1. a-HfO2 with 6.7 OH per nm², modified by swapping OH for Cl at 6.7 per nm², recoil ejection of HfCl from the surface, outward-normal kick to the whole HfCl group incl. shared ligands, 3 Hf-O, 3 Hf-Cl and 1 Cl-Hf bonds to the surface, Hf 3.66 Å below the highest atom, 1.19 nm² cell, 0 K, one trajectory, 15.38 eV recoil, departing fragment = kicked atoms plus ligands that stayed on them, minus any that broke away: r2SCAN molecular dynamics (remark: may be off, as the trajectory didn't conserve energy well; a learned potential made the glass) upward displacement of the departing fragment at t = 179.74 fs 3.52 Å, upward displacement of the departing fragment at t = 227.74 fs 4.01 Å, upward displacement of the departing fragment at t = 296.69 fs 4.52 Å, upward displacement of the departing fragment at t = 376.18 fs 5.00 Å, upward displacement of the departing fragment at t = 436.18 fs 5.52 Å, upward displacement of the departing fragment at t = 505.14 fs 6.02 Å
2. fluorinated α-Al2O3(0001) (15.3 bridging F nm⁻²), recoil ejection of AlF from the surface, outward-normal kick to the whole AlF group incl. shared ligands, 3 Al-O, 2 Al-F and 1 F-Al bonds to the surface, Al 0.84 Å below the highest atom, 1.37 nm² cell, 0 K, one trajectory, 7.416 eV recoil, departing fragment = kicked atoms plus ligands that stayed on them, minus any that broke away: r2SCAN molecular dynamics (remark: may be off, as the trajectory didn't conserve energy well) upward displacement of the departing fragment at t = 154.67 fs 3.51 Å